DFT results

Task: estimate the PBEsol on r2SCAN+rVV10 geometries result for a free-standing (001) slab of polar orthorhombic (Pca21) ZrO2 with 6 cation layers (polar axis c, 1×2 cell, with 2 × (OH⁻ added on the positive face and H⁺ added on the negative face), doped with 2 Sm for Zr and 1 O vacancy per 53 Å² cell, dopants in the outermost cation layer at the polarization's negative face) (remark: the same calculation in r2SCAN+rVV10 missed its lab check; the doped film is only metastable with the dopants in the middle; includes a rearrangement of a face with the dopants in the middle).
Answer: ΔE_seg from the slab center, negative if favorable -0.366 eV per Sm